Simulation summary

r²SCAN+rVV10 run on orthorhombic Fe₅Pt₃ (Cmmm, #65), neutral Fe-site vacancy (site 3 of 3), 32-atom supercell finished: density of states within about 0.4 eV of the Fermi energy = 0.665 states/eV per atom, spin polarization around the Fermi energy = -59.81 %, total spin moment ms of the cell = 63.1 μ_B, maximum site-projected spin moment = 3.251 μ_B
PBEsol run on tetragonal PtNi₅Se₈ (I4̄m2, #119), neutral Se self-interstitial, 28-atom supercell finished: density of states within about 0.4 eV of the Fermi energy = 0.627 states/eV per atom